Computed values

CCSD(T)//ωB97X-D3(BJ) predicts that the appearance of Cl⁺ from gaseous SbHCl under electron impact (co-products: SbH + 2 e⁻) (remark: not checked against measurements) has a reaction threshold energy from thermochemistry at 0 K of 15.95 eV.
ωB97X-D3(BJ) predicts that the gas-phase insertion SiH(CH3)3 + SiH2 → CH3Si(CH3)2SiH3 has an entropy of activation at 298 K with respect to the free reactants (singlet channel, 1 bar standard state) of -150.5 J/(mol K) and a zero-point energy of the singlet transition state relative to the separated reactants of 9.1 kJ mol⁻¹.
DFT (r2SCAN) gives an In atom (bonded to 6 O; 2.67 Å from the defect) at interstitial H (charge +1; as a hydroxyl; nearest metals In at 2.6 Å, In at 2.7 Å, In at 2.9 Å, In at 3.0 Å and In at 3.2 Å) in amorphous In-Zn oxide (In:Zn = 5:1) (remark: such values missed their lab check, which had only other elements; a learned potential made the glass; the sign means little, as η is near 1) a ¹¹⁵In nuclear quadrupole coupling constant (C_Q) of -221 MHz and a η (EFG) of 0.92.
r²SCAN+rVV10 gives FC6H4NH2 adsorbed on amorphous Si3N4 surface with 4.3 NH2 nm⁻² and 4.3 NH nm⁻² (1.16 nm² cell) (remark: one patch of a glass that a learned potential made; the reference surface relaxed to a lower form; the slab has a lower form) a d(H_ads–N_surf), shortest of 2.08 Å and a net Bader charge on the adsorbed molecule of -0.03 e.
B3LYP-D4/C-PCM gives the first transition state in the aqueous cleavage of the Si-C bond of Si(OH)3-CH2SiH3 (a cluster model of SiC or SiCO) by acid hydrolysis with H3O⁺ (2 further explicit waters, etchant at 1 mol/L, dissociative path; at this point: H transfer) a Si-C bond distance (bond to the leaving group) of 1.929 Å and an imaginary frequency (absolute value) of 1236 cm^-1.
harmonic transition-state theory on rev-vdW-DF2 gives the surface step W(CH3)(ads) → W(ads) + CH3(ads) on tetragonal-phase WSi2(112) with Si termination (remark: this method missed its lab check on barriers; the saddle has no imaginary mode on a rigid slab; an earlier saddle may be higher) a 200 °C forward rate constant, log10(k/s⁻¹) of 7.6, a 300 °C forward rate constant, log10(k/s⁻¹) of 8.3, a 400 °C forward rate constant, log10(k/s⁻¹) of 8.8 and a log10(k_rev/s⁻¹) at 300 °C, per site at unit coverages of 9.6.
HSE06 on r²SCAN+rVV10 geometries predicts that an (010)-oriented 180° domain boundary in polar orthorhombic Hf0.5Zr0.5O2, space group Pca2_1 (with the tetragonal pattern kept and the polar layers in register, cations ordered in planes that alternate along c, at -1% biaxial strain across the polar axis) (remark: not checked against measurements) has a calculated bandgap energy (of a single domain, on the supercell's k-mesh) of 5.64 eV, a calculated bandgap energy (with the walls, on the supercell's k-mesh) of 5.55 eV, a valence band maximum relative to that of a single domain of 0.12 eV and a ΔE_CBM (vs. single domain) of 0.02 eV.
scalar-relativistic Hartree-Fock gives an isolated neutral Ar–Cr atom pair (lowest electronic state found, relative to the separate atoms) (remark: not checked against measurements) an interaction energy at a separation of 1.1 Å of 56.80 eV, an interaction energy at a separation of 1.2 Å of 40.06 eV, an interaction energy at a separation of 1.3 Å of 28.62 eV, an interaction energy at a separation of 1.4 Å of 20.34 eV, an interaction energy at a separation of 1.5 Å of 14.27 eV and an interaction energy at a separation of 1.6 Å of 9.911 eV.
PBE0-D3(BJ)/SMD//B3LYP-D4 with no outer waters predicts that the aqueous equilibrium [Ce(H2O)8]³⁺ + C2H4O7P2⁴⁻ ⇌ [Ce(C2H5O7P2)(OH)(H2O)5]⁻ + 2 H2O (ligand, in any protonation state: 1-hydroxyethane-1,1-diphosphonate) (remark: the same calculation in ωB97M-V/SMD missed its lab check; the method's mean absolute error on like measurements is 8.8 log units) has a log K for binding at 25 °C of 30.5.
ωB97X-D3(BJ) gives gaseous SnMe2(NH2)2 (name: diamidodimethyltin) a distance between the central Sn atom and a coordinating C atom of 2.119 Å, a distance between the central Sn atom and a coordinating N atom of 2.034 Å, a θ(C–Sn–C) of 117 °, an angle C-Sn-N of 106 ° and a θ(N–Sn–N) of 115 °.
transition-state theory on ωB97M-V//r²SCAN+rVV10 gives H2 adsorbed on a full inhibitor layer of butanethiol (bound by BuSH + OH* → C4H9S* + H2O; 3.3 per nm²) on amorphous HfO2 with 6.7 OH per nm² (1.19 nm² cell) (remark: r2SCAN+rVV10 missed its lab check on layers' densities and losses; one patch of a glass that a learned potential made) a lg(k_des/s⁻¹), molecular desorption, T = 350 °C of 13.0 and a lg(k_des/s⁻¹), molecular desorption, T = 450 °C of 13.0.
LAK on r²SCAN geometries predicts that a Ga atom (bonded to 4 O; 2.86 Å from the defect) at interstitial H (charge -1; as a hydroxyl; nearest metals Ga at 2.5 Å, Zn at 2.5 Å, Ga at 2.9 Å, Zn at 2.9 Å and Zn at 3.2 Å) in a-InGaZnO4 at a low density of 4.75 g/cm³ (remark: such values missed their lab check; a learned potential made the glass; metals trap two of the electrons, and in HSE06 such forms are almost never as stable as charge +1; includes a lasting rearrangement of the glass) has a ⁷¹Ga quadrupolar coupling constant C_Q of 17.6 MHz.
r²SCAN ΔSCF on r²SCAN+rVV10 geometries predicts that a surface Ru atom (bonded to H, 6 Al and 4 Ru; 0.1 Å above the adsorbate-free surface's top heavy atom) beside reacted SiH2(NMe2)2 (split into C4H12N2Si (on Al and Ru) and 2 × H (on Ru)) on bare RuAl(110) (coverage 1.00 per nm²) (remark: its lab check passed, but had no case like this; its calibration, in a metal, may not carry over; other products may be lower) has a BE(Ru 3d5/2) relative to the Fermi edge with single-line experimental calibration of 278.60 eV.
LAK on r²SCAN geometries predicts that an O atom (bonded to 3 In and 1 Zn at 2.04 to 2.57 Å) in a-InZnO (In:Zn = 2:1) (defect-free, quenched sample 2) (remark: such values missed their lab check; a learned potential made the glass) has a ¹⁷O C_Q of 1.74 MHz.
RPBE on rescaled rev-vdW-DF2 geometries gives N in place of one Ir atom 0.8 Å below the Si-terminated IrSi(011) surface (axes b < a < c, N relaxes off the site) (remark: the same calculation in rev-vdW-DF2 missed its lab check on pure metals; run without spin, though it may be magnetic; reference state: a whole plane shifted sideways, so it may depend on the slab's size) a seg. energy (ref. like site at depth 3.5 Å, negative favors this site) of -0.09 eV.
ωB97M-V/SMD//B3LYP-D4 predicts that Si–O bond cleavage in SiF3-OSiH3 (SiO2 cluster model) by two HF molecules in aqueous solution (3 further explicit waters, etchant at 1 mol/L, its parts already together, associative path) (remark: this method missed its lab check) has a Gibbs free energy of association of the separated reactants into the reactant complex at 25 °C of 23.5 kJ mol⁻¹, a ΔG‡(TS1) vs. separated reactants (Si–F formation + H transfer, 25 °C) of 28.5 kJ mol⁻¹, a relative Gibbs energy of intermediate 1 (adduct, 25 °C, separated reactants = 0) of 9.1 kJ mol⁻¹, a Gibbs energy at 25 °C of the 2nd TS (Si–F bond formation, 2 hydrogen transfers) minus that of the separated reactants of 25.4 kJ mol⁻¹, a G(INT2, adduct) − G(separated reactants) at 25 °C of -10.8 kJ mol⁻¹ and a G(TS3, Si-O breaking + H transfer) − G(separated reactants) at 25 °C of 8.5 kJ mol⁻¹.
RPBE ΔSCF on r²SCAN+rVV10 geometries gives a surface Co atom (bonded to 7 Si, and to S of the adsorbate; 0.6 Å below the adsorbate-free surface's top heavy atom) beside intact adsorbed SO2 on pristine CoSi2(111) terminated by a complete Si–Co–Si triple layer (coverage 0.91 per nm²) (remark: its lab check passed, but had no case like this) an E_B(Co 2p3/2) − E_B(substrate Co 2p3/2) of 0.14 eV.
r²SCAN + spin-orbit coupling predicts that monoclinic NbTe2 (space group C2/m) (r2SCAN structure, axes b < c < a) (remark: without dispersion, so weakly bound layers or chains may lie too far apart) has a Fermi velocity averaged over the Fermi surface of 3.38 ×10⁵ m/s.
hybrid DFT (HSE06) gives Sr-substituted polar orthorhombic Hf0.25Zr0.75O2 with Sr on 3.12% of cation sites and 1.56% of the O sites vacant to compensate it (stress-free, one quasi-random Zr24Hf7SrO63 cell) (remark: not checked against measurements) a calculated bandgap energy (counting any defect levels) of 5.14 eV.
PBEsol on HSE06 geometries gives zinc at the gallium position in monoclinic Ga2O3 (charge 0, spin 1/2, on the Ga site with 4 O at a mean 1.84 Å, about Cs symmetry, nucleus: O with 3 Ga at 1.84 to 1.92 Å, 2.78 Å from the atom with the most spin, mean of 2 alike) an isotropic part of the ¹⁷O hyperfine tensor of -0.60 MHz, an anisotropic part b of the ¹⁷O hyperfine interaction (A∥ = a_iso + 2b) of -5.28 MHz, an oxygen-17 quadrupole coupling constant (QCC) of 6.45 MHz and a N↑ − N↓ in the atom's Voronoi cell of 0.032 electrons.
ωB97M-V//ωB97X-D3(BJ) predicts that the gas-phase dissociation Bi(vinyl)2⁺ → Bi(vinyl)⁺ + C2H3 (remark: not checked against measurements) has a dissociation energy D_0 of 2.65 eV.
HSE06-D3(BJ)//r²SCAN+rVV10 predicts that the etch step (*O)2Si(CH3)2 + HF(g) + HF(g) → (*O)SiF(CH3)2 + *OH + HF(g) (HF breaking the Si-O back bond, with a second HF as the proton's relay) on amorphous SiO2 slab with 4.1 Si-bound CH3 groups per nm² of surface (at the Si that starts bonded to O at 1.64, O at 1.65, C at 1.84 and C at 1.85 Å, whose 1.65 Å bond breaks, 1.45 nm² cell) (remark: not checked against measurements; may include the release of crowding strain; one patch of a glass that a learned potential made; one site of one small amorphous model) has a ΣE(isolated products) − ΣE(isolated reactants) of -0.62 eV and a reaction energy ΔE_r (free reactants to adsorbed products, desorption excluded) of -0.78 eV.
r²SCAN+rVV10 predicts that an I atom (bonded to Si of the surface) of reacted SiH2I2 (split into H2ISi (on Ge and Si) and I (on Si)) on buckled-dimer Si0.5Ge0.5(100)p(2×2) surface without adsorbates (coverage 0.82 per nm²) (remark: one random arrangement of the alloy; other products may be lower) has a r(I_ads–Si_surf) of 2.49 Å and a height relative to the topmost heavy atom of the surface before adsorption of 1.8 Å.
r²SCAN + Landauer transport gives Al at the Σ9 (221)[1-10] symmetric tilt grain boundary in bcc Mo (substituting for Mo, 1.12 solute atoms per nm²) (remark: this method missed its lab check on pure metals' clean boundaries; may not be converged) an increase in resistance-area product over the clean boundary of -0.030 fΩ m², a RA product of 0.863 fΩ m², an average electron reflection coefficient of 50.8 % and a ballistic Landauer conductance per unit area of 0.5886 ×10¹⁵ S/m².